First-principles data

Formula & Space group & System & Method & Result \\
\hline
IrRh3Al12 & Imm2 & - & DFT (PBEsol) & DOS within ~0.4 eV of EF 0.225 states/eV per atom; ΔH_mix relative to IrAl3 (P63/mmc) and RhAl3 (P63/mmc) 1.778 meV/atom \\
tetragonal CuGa6La & P4/mmm & - & r2SCAN meta-GGA & DOS within ~0.4 eV of EF 0.245 states/eV per atom \\
tetragonal ordered ZrIn0.5Al0.125Ga0.375 & I4/mmm & - & r2SCAN-L & DOS within ~0.4 eV of EF 0.597 states/eV per atom \\
tetragonal As2NbSi2Zr & P4mm & neutral Si interstitial, supercell size: 24 atoms & MS-B86bl & DOS within ~0.4 eV of EF 0.314 states/eV per atom \\
monoclinic CaMg3Zn8 & Cm & Cd substitutional on Mg (next to 3 Ca, 1 Mg and 12 Zn), substitution level 1/9 & HSE06 hybrid DFT & DOS within ~0.4 eV of EF 0.267 states/eV per atom \\
orthorhombic HfSi2TaW2 & Fmm2 & neutral Ta-on-W antisite defect, supercell size: 36 atoms & HSE06 hybrid DFT & DOS within ~0.4 eV of EF 0.507 states/eV per atom \\
tetragonal Al2CuIrRu2 & P4/mmm & Au substitutional on Ru, substitution level 1/8 & r2SCAN-L & DOS within ~0.4 eV of EF 0.813 states/eV per atom \\
triclinic Nb3Ta10 & P-1 & neutral Ta vacancy defect (next to 8 Ta), supercell size: 26 atoms & r2SCAN meta-GGA & DOS within ~0.4 eV of EF 1.194 states/eV per atom \\